Simulation summary

Ti4As3 [I-43d], Mn substituting for Ti, 1 in 16 by HISS → density of electronic states g(E) within roughly 0.4 eV on either side of the Fermi level 0.112 states/eV per atom, spin polarization P close to the Fermi level 29.26 %, net spin magnetisation per cell 5.109 μB, largest local magnetic moment (spin contribution) 4.394 μB
AlB2-type hafnium diboride, aluminum incorporated on the hafnium sublattice (AlHf), 25% Al substitution by OFR2 → density of electronic states g(E) within roughly 0.4 eV on either side of the Fermi level 0.114 states/eV per atom
Ba$_{2}$YbReO$_{6}$ (barium ytterbium rhenium oxide) [Fm-3m], arsenic incorporated on the oxygen sublattice (AsO), site fraction 1/24 by hybrid DFT (HSE06) (remark: doubtful: the run may have ended in a false, metastable or unconverged electronic or spin state) → density of electronic states g(E) within roughly 0.4 eV on either side of the Fermi level 0.346 states/eV per atom
β1-Cu3Al [Fm-3m], Bi substituting for Al, 12.5% Bi by r2SCAN+SOC → density of electronic states g(E) within roughly 0.4 eV on either side of the Fermi level 0.269 states/eV per atom
Zr5Si2As [Fmmm], neutral N interstitial, 32-atom cell by DFT (r2SCAN) → density of electronic states g(E) within roughly 0.4 eV on either side of the Fermi level 0.670 states/eV per atom
Ca$_{2}$Pt$_{3}$NiSi$_{4}$ (calcium platinum nickel silicide) [P-4m2], neutral platinum-site vacancy (VPt) (4-fold site), 30 atoms per supercell by DFT (r2SCAN) → density of electronic states g(E) within roughly 0.4 eV on either side of the Fermi level 0.439 states/eV per atom
intermetallic Au$_{4}$Cu [I4/mmm], palladium incorporated on the gold sublattice (PdAu) (next to 8 Au and 4 Cu), site fraction 1/20 by DFT (r2SCAN) (remark: doubtful: the k-mesh, or the interpolation on it, may be too coarse) → density of electronic states g(E) within roughly 0.4 eV on either side of the Fermi level 0.256 states/eV per atom
MgNi3 [P-4m2], Pd substituting for Ni (12-fold site), 5.56% Pd by DFT (r2SCAN) → density of electronic states g(E) within roughly 0.4 eV on either side of the Fermi level 1.072 states/eV per atom
SSe$_{9}$Sn$_{3}$Ta$_{2}$ [P1] by rVV10 (remark: doubtful: the average over energy may be far from the value at the Fermi level itself, and can even change the other way) → density of electronic states g(E) within roughly 0.4 eV on either side of the Fermi level 0.222 states/eV per atom
intermetallic La$_{2}$Ni$_{2}$Au [Cmmm], barium incorporated on the lanthanum sublattice (BaLa), 8.33% Ba substitution by r2SCAN+rVV10 → density of electronic states g(E) within roughly 0.4 eV on either side of the Fermi level 0.726 states/eV per atom
HfTaNb$_{2}$S$_{8}$ (hafnium tantalum niobium sulfide), nanosheet by r2SCAN+SOC → density of electronic states g(E) within roughly 0.4 eV on either side of the Fermi level 0.373 states/eV per atom
Ge$_{7}$Si$_{2}$Sn$_{3}$ [Cm], neutral germanium-site vacancy (VGe) (site 2 of 7), 36 atoms per supercell by hybrid DFT (HSE06) → density of electronic states g(E) within roughly 0.4 eV on either side of the Fermi level 0.142 states/eV per atom
Sc$_{2}$TiZnN (scandium titanium zinc nitride) [P4/mmm], neutral nitrogen-site vacancy (VN), 30 atoms per supercell by DFT-PBEsol → density of electronic states g(E) within roughly 0.4 eV on either side of the Fermi level 0.686 states/eV per atom
SrPtZn [Pnma], Cd substituting for Zn, 25% Cd by DFT (r2SCAN) → density of electronic states g(E) within roughly 0.4 eV on either side of the Fermi level 0.333 states/eV per atom
Pt2Al [Pnma] by mBEEF → density of electronic states g(E) within roughly 0.4 eV on either side of the Fermi level 0.363 states/eV per atom
Cr$_{3}$HfTi$_{2}$N$_{6}$ (chromium hafnium titanium nitride) [P3m1] by hybrid DFT (HSE06) → density of electronic states g(E) within roughly 0.4 eV on either side of the Fermi level 0.207 states/eV per atom, spin polarization P close to the Fermi level -10.16 %, largest local magnetic moment (spin contribution) 2.602 μB
Mg6ZnAl [P-6m2] by DFT-PBEsol → density of electronic states g(E) within roughly 0.4 eV on either side of the Fermi level 0.382 states/eV per atom
GeSc$_{4}$Te$_{3}$ [Cmmm] by DFT (LDA) → density of electronic states g(E) within roughly 0.4 eV on either side of the Fermi level 0.519 states/eV per atom
CGe$_{3}$Si [Cm], aluminum incorporated on the silicon sublattice (AlSi) (next to 1 C), 7.14% Al substitution by hybrid DFT (HSE06) → density of electronic states g(E) within roughly 0.4 eV on either side of the Fermi level 0.046 states/eV per atom
rock-salt HfC [Fm-3m] by rev-vdW-DF2 → density of electronic states g(E) within roughly 0.4 eV on either side of the Fermi level 0.141 states/eV per atom
CGe$_{2}$ [I-4m2] by hybrid DFT (HSE06) (remark: doubtful: the average over energy may be far from the value at the Fermi level itself, and can even change the other way) → density of electronic states g(E) within roughly 0.4 eV on either side of the Fermi level 0.016 states/eV per atom
Pt$_{3}$ZnSb$_{2}$ (platinum zinc antimonide) [Cmcm] by BLYP → density of electronic states g(E) within roughly 0.4 eV on either side of the Fermi level 0.388 states/eV per atom
intermetallic La$_{3}$Al$_{2}$ [P4/mbm], gallium incorporated on the aluminum sublattice (GaAl), 12.5% Ga substitution by rMS-RPBEl → density of electronic states g(E) within roughly 0.4 eV on either side of the Fermi level 1.200 states/eV per atom
Sc2Pd4ZnIn [R-3m] by DFT (r2SCAN) → density of electronic states g(E) within roughly 0.4 eV on either side of the Fermi level 0.506 states/eV per atom
Ti$_{2}$TaNbC$_{4}$ (titanium tantalum niobium carbide) [R-3m], neutral tantalum-site vacancy (VTa), 32 atoms per supercell by DFT-PBEsol → density of electronic states g(E) within roughly 0.4 eV on either side of the Fermi level 0.284 states/eV per atom
Ag5Cu [Amm2] by HISS → density of electronic states g(E) within roughly 0.4 eV on either side of the Fermi level 0.237 states/eV per atom
B$_{2}$CNp [R-3m], neutral carbon-site vacancy (VC), 24 atoms per supercell by DFT (LDA) → density of electronic states g(E) within roughly 0.4 eV on either side of the Fermi level 1.335 states/eV per atom, spin polarization P close to the Fermi level 67.25 %, net spin magnetisation per cell 17.91 μB, largest local magnetic moment (spin contribution) 2.715 μB
intermetallic Ta$_{2}$W$_{2}$Ru [I4/mmm] by rMS-RPBEl → density of electronic states g(E) within roughly 0.4 eV on either side of the Fermi level 0.714 states/eV per atom
C$_{2}$GeSiTa$_{4}$ [P-6m2] by DFT-PBEsol → density of electronic states g(E) within roughly 0.4 eV on either side of the Fermi level 0.347 states/eV per atom
Zr$_{3}$Ti$_{3}$GaSb$_{2}$ (zirconium titanium gallium antimonide) [P-62m], hafnium incorporated on the titanium sublattice (HfTi), 11.1% Hf substitution by r2SCAN+SOC → density of electronic states g(E) within roughly 0.4 eV on either side of the Fermi level 0.502 states/eV per atom
intermetallic Y$_{2}$NbIr$_{3}$ [P6$_{3}$/mmc] by HSEsol → density of electronic states g(E) within roughly 0.4 eV on either side of the Fermi level 0.517 states/eV per atom
intermetallic Ir$_{7}$NiSn$_{4}$ [C2/m] by hybrid DFT (HSE06) → density of electronic states g(E) within roughly 0.4 eV on either side of the Fermi level 0.418 states/eV per atom